Simulation summary

α-cristobalite SiO2(101) with 4.9 Si-H per nm², reaction Si-H* + Hf(NEtMe)4 → Si-Hf(NEtMe)3* + HNEtMe (Hf(NEtMe)4 = tetrakis(ethylmethylamido)hafnium), 1.63 nm² cell
functional: ωB97M-V//r²SCAN+rVV10
remark: r2SCAN+rVV10 missed its lab check on barriers
Ea from the adsorbed state: 1.41 eV
transition-state energy referenced to the reactants at infinite separation: 0.62 eV

disordered RuO2 layer on Ru(0001), with 3.8 OH per nm² (a model of ruthenium's native oxide), reaction O-H* + Mo(NtBu)2(NMe2)2 → O-Mo(NtBu)2(NMe2)* + HNMe2 (Mo(NtBu)2(NMe2)2 = bis(tert-butylimido)bis(dimethylamido)molybdenum), 1.57 nm² cell
functional: r²SCAN+rVV10
remark: this method missed its lab check on barriers; a lower path may exist; includes a change of the surface's moments; one patch of a glass that a learned potential made
Ea from the adsorbed state: 0.75 eV

wurtzite CoO(0001) with 5.7 bridging OH per nm² (a model of cobalt's native oxide), carrying the product of MoO2Cl2 → MoO2Cl* + Cl*, reaction MoO2Cl* + H2 → MoHO2* + HCl, 1.40 nm² cell
functional: HSE06-D3(BJ)//r²SCAN+rVV10
remark: not checked against measurements
Ea from the adsorbed state: 1.04 eV
transition-state energy referenced to the reactants at infinite separation: 1.19 eV
ΔE_rxn (separated reactants → adsorbed products): 0.95 eV
energy of the separated products relative to the separated reactants: 1.16 eV
by-product desorption energy: 0.21 eV

bare W(110), reaction [C4H9S]* + Mo(PhEt)2 → [C4H9S]Mo(PhEt)* + PhEt (Mo(PhEt)2 = bis(ethylbenzene)molybdenum) at a full inhibitor layer of butanethiol (bound by BuSH → C4H9S* + ½ H2; 6.1 per nm²), 1.48 nm² cell
functional: r²SCAN+rVV10
remark: not checked against measurements; from a constrained structure, not a true saddle; its electronic state is in doubt
Ea from the adsorbed state: 9.75 eV

ruthenium (0001) with 100% of its fcc hollows filled by adsorbed H, reaction Hf(NEtMe)4 → Hf(NEtMe)3* + NEtMe* (Hf(NEtMe)4 = tetrakis(ethylmethylamido)hafnium), 1.01 nm² of surface per supercell
functional: optB88-vdW//r²SCAN+rVV10
remark: r2SCAN+rVV10 missed its lab check on barriers; a lower path may exist; crowded by its periodic images
Ea from the adsorbed state: 1.34 eV
transition-state energy referenced to the reactants at infinite separation: -0.09 eV

(110)-oriented silicon terminated with one hydrogen per topmost surface atom, reaction Si-H* + Ru(dmbd)(CO)3 → Si-Ru(CO)3(dmbd·H)* (Ru(dmbd)(CO)3 = tricarbonyl(2,3-dimethylbutadiene)ruthenium), 1.25 nm² of surface per supercell
functional: HSE06-D3(BJ)//r²SCAN+rVV10
remark: r2SCAN+rVV10 missed its lab check on barriers
Ea from the adsorbed state: 1.38 eV
transition-state energy referenced to the reactants at infinite separation: 0.84 eV

amorphous Si3N4 with surface densities of 4.3 NH2 and 4.3 NH per nm², reaction C4H11O3Si* + H2 → Si(nBu)(OH)3 + H* at a full inhibitor layer of butyltrihydroxysilane (bound by Si(nBu)(OH)3 + NH2* → SiC4H11O3* + NH3; 3.4 per nm²), 1.16 nm² of surface per supercell
functional: rev-vdW-DF2//r²SCAN+rVV10
remark: r2SCAN+rVV10 missed its lab check on layers' densities and losses; its edge-sharing tetrahedra may be unusually reactive; one patch of a glass that a learned potential made; the slab has a lower form
Ea from the adsorbed state: 2.80 eV
transition-state energy referenced to the reactants at infinite separation: 2.77 eV
ΔE_rxn (separated reactants → adsorbed products): 1.27 eV
energy of the separated products relative to the separated reactants: 2.35 eV
by-product desorption energy: 1.08 eV

clean Co(0001), reaction Ru(chd)(CO)3 → Ru(chd)(CO)2* + CO* (Ru(chd)(CO)3 = tricarbonyl(1,3-cyclohexadiene)ruthenium), 0.84 nm² of surface per supercell
functional: RPBE//r²SCAN+rVV10
remark: r2SCAN+rVV10 missed its lab check on barriers; a lower path may exist; a structure isn't fully relaxed
Ea from the adsorbed state: -0.04 eV
transition-state energy referenced to the reactants at infinite separation: -0.01 eV

H-terminated Si0.5Ge0.5(100)-(2×1) (one H per dimer atom), reaction Si-H* + Hf(NEtMe)4 → Si-NEtMe* + HfH(NEtMe)3 (Hf(NEtMe)4 = tetrakis(ethylmethylamido)hafnium), 1.22 nm² of surface per supercell
functional: optB88-vdW//r²SCAN+rVV10
remark: r2SCAN+rVV10 missed its lab check on barriers; a lower path may exist; crowded by its periodic images; one random arrangement of the alloy
Ea from the adsorbed state: 0.86 eV
transition-state energy referenced to the reactants at infinite separation: -0.24 eV

bare TiN(100) slab, reaction CCTBA → Co2(CO)5(C6H10)* + CO* (CCTBA = dicobalt hexacarbonyl tert-butylacetylene) at a full inhibitor layer of butanethiol (bound by BuSH → C4H9S* + ½ H2; 5.6 per nm²), less one molecule per cell,, 1.78 nm² of surface per supercell
functional: optB88-vdW//r²SCAN+rVV10
remark: not checked against measurements; from a constrained structure, not a true saddle; its electronic state is in doubt; the reference layer relaxed to a lower form
Ea from the adsorbed state: 4.90 eV

amine-functionalized monoclinic HfO2(001) bearing 3.8 bridging NH2 and 3.8 bridging OH groups per square nanometer, reaction O-H* + HfCl4 → O-HfCl3* + HCl, 1.06 nm² of surface per supercell
functional: optB88-vdW//r²SCAN+rVV10
remark: r2SCAN+rVV10 missed its lab check on barriers; the slab has a lower form
Ea from the adsorbed state: 1.11 eV
transition-state energy referenced to the reactants at infinite separation: -1.04 eV

clean Mo(110), reaction CH3O3S* → CH3O2S* + O* at a full inhibitor layer of methanesulfonic acid (bound by MeSO3H → CH3SO3* + ½ H2; 5.9 per nm²), 1.54 nm² of surface per supercell
functional: optB88-vdW//r²SCAN+rVV10
remark: r2SCAN+rVV10 missed its lab check on layers' densities and losses
activation energy (E_act): 1.07 eV

bare Cu(111), reaction C3H7O* → C3H6O + H* at a full inhibitor layer of isopropanol (bound by iPrOH → C3H7O* + ½ H2; 3.4 per nm²), 1.48 nm² cell
functional: r²SCAN+rVV10
remark: this method missed its lab check on layers' densities and losses
activation energy (E_act): 1.18 eV
reaction energy with products adsorbed: 0.57 eV
reaction energy to the separated products: 1.11 eV
by-product desorption energy: 0.54 eV

bare cubic TaN(100), distorted, reaction MoO2Cl2 → MoOCl2* + O* at a full inhibitor layer of pyridine (bound by pyridine → C5H4N* + ½ H2; 5.2 per nm²), 1.54 nm² cell
functional: r²SCAN+rVV10
remark: not checked against measurements; the adsorbed precursor is ionized, so this holds only at about one per cell; the ideal slab's distortion is peculiar to this cell; the reference layer relaxed to a lower form
Ea from the adsorbed state: 1.65 eV

a-WO3 (4.1 OH nm⁻²), modelling the native oxide of tungsten, bearing the surface product of O-H* + MoO2Br2 → O-MoO2Br* + HBr, reaction MoO2Br* + H2 → (MoO2Br·H2)* (with its H-H bond parted), 1.46 nm² of surface per supercell
functional: r²SCAN+rVV10
remark: not checked against measurements; a spin crossing wasn't calculated; one patch of a glass that a learned potential made; the path was followed in a higher electronic state
Ea from the adsorbed state: 1.80 eV
transition-state energy referenced to the reactants at infinite separation: 1.70 eV

bare NiAl(110) slab, reaction Hf(OtBu)4 → C16H35HfO4* + H* (by C-H scission; Hf(OtBu)4 = tetrakis(tert-butoxo)hafnium), 0.92 nm² of surface per supercell
functional: r²SCAN+rVV10
remark: this method missed its lab check on barriers; crowded by its periodic images
Ea from the adsorbed state: 0.90 eV
transition-state energy referenced to the reactants at infinite separation: -1.09 eV

hydroxylated monoclinic ZrO2(-111), with 4.5 bridging OH per nm², carrying the product of O-H* + Ru(cymene)(chd) → O-Ru(cymene)(chd·H)*, reaction Ru(cymene)(chd·H)* + H2 → RuH(cymene)(chd·H)* + H* (with that H on an atom that held the fragment), 1.33 nm² of surface per supercell
functional: HSE06-D3(BJ)//r²SCAN+rVV10
remark: not checked against measurements; a lower path may exist
Ea from the adsorbed state: 0.83 eV
transition-state energy referenced to the reactants at infinite separation: 0.69 eV